Computed values

| formula | symmetry | system | method | remark | result |
|---|---|---|---|---|---|
| AgTaO3 | R-3c | Sr on Ag's site, in equilibrium with the phases into which the crystal would decompose | r²SCAN with HSE06 band edges | further charges may be stable | formation energy (EF = Eg/2) 0.59 eV |
| Fe(TeO3)F | P2_1/c | (010) surface plane, F (out of O2F) termination above half a layer of Fe, Te, O, O2F, 2 O (out of O2F) and O | r²SCAN+U | - | local magnetic moment of the topmost Fe atoms 3.72 μB |
| α-aluminum(III) oxide | - | hafnium-on-aluminum substitution next to a carbon-on-aluminum substitution | r2SCAN | C_Al–Hf_Al(-2) has rearranged away from the named sites; C_Al–Hf_Al(-3) has rearranged away from the named sites; the host may rearrange around C_Al–Hf_Al(-3) | (2−/3−) charge transition level above the VBM 5.36 eV |
| zinc-blende gallium monoarsenide | F-43m | silicon-on-arsenic substitution next to an oxygen-on-arsenic substitution | HSE06 | - | total magnetisation (charge state 0) 0 μB |
| lanthanum nickel dicarbide | Amm2 | (011) surface plane, half a layer of La termination above C | r2SCAN | - | electron work function 1.75 eV |
| rock-salt strontium monotelluride | Fm-3m | neutral tellurium vacancy, tellurium-rich environment | r²SCAN+rVV10 | - | net moment change 0.0 μB |
| tetragonal strontium magnesium molybdenum oxide | - | (101) surface plane, half a layer of Mg termination above O | r2SCAN | - | occupied surface-state energy referenced to the valence band top 0.10 eV; tensile surface stress τ averaged over in-plane directions -1.2 N/m |
| Y0.246Sc0.754N | Fm-3m | random substitutional alloy | r2SCAN | - | average volume per atom 12.2 Å3/atom |
| MnZr(BO3)2 | R-3 | (01-12) surface plane, half a layer of O termination above half a layer of B2O2, half a layer of O and MnZr, from the bulk band edges | HSE06 | - | VBM depth below vacuum 7.60 eV |
| Sc4In2O9 | P-3c1 | oxygen vacancy, Wyckoff position 6f (0.31, 0, 0.25), growth conditions most favorable for the defect | r²SCAN with HSE06 band edges | - | formation energy (EF = Eg/2) 1.79 eV |
| sodium ditellurite | C2/c | cobalt-on-tellurium substitution, 8f site at (0.06, 0.5, 0.18), most favorable growth conditions for the defect | r²SCAN with HSE06 band edges | - | E_f(q = +2, EF = E_VBM) 2.31 eV; E_f(q = +1, EF = E_VBM) 1.94 eV; E_f(q = 0, EF = E_VBM) 2.48 eV; E_f(q = -1, EF = E_VBM) 3.71 eV; E_f(q = -2, EF = E_VBM) 6.41 eV; E_f(q = -3, EF = E_VBM) 10.33 eV |
| indium gallium zinc oxide | P2/m | zinc vacancy next to a nitrogen-on-oxygen substitution, ordered alloy phase | HSE06 | the host may rearrange around N_O–v_Zn(+5); N_O–v_Zn(+5) may not be converged; N_O–v_Zn can rearrange into a lower defect; N_O(+5) may not be converged; the host may rearrange around v_Zn(+1); a lower state of v_Zn(+1) may be missing | Eb (Fermi energy at the valence band edge, energy released on pairing) 3.34 eV |
| ordered Mg0.5Zn0.5Se | P-4m2 | - | r²SCAN+rVV10 | - | E_f -1.12 eV/atom |
| AgAuO2 | P2_1/c | oxygen vacancy, μi fixed by the host's decomposition phases | r²SCAN with HSE06 band edges | - | formation energy (EF = Eg/2) 1.30 eV |
| ordered CaMgGe0.5Si0.5 | P4mm | dysprosium-on-calcium substitution, site at 0 0 0, multiplicity 1, Wyckoff letter a | r²SCAN with HSE06 band edges | 4f levels left out | (+/0) charge transition level above the VBM 0.48 eV; (+/0) charge transition level below the CBM 0.01 eV |
| K4BeP2 | R-3m | nickel-on-beryllium substitution, Δμ at the growth limit of lowest defect ΔHf | r²SCAN+rVV10 with HSE06 band edges | further charges may be stable | formation energy (EF = Eg/2) 0.27 eV |